Simulation summary

When tetragonal In2AlNAs2(100) (I-4m2) (7.9 Å film) is calculated with HSEsol, the electron affinity (EA) is 4.55 eV.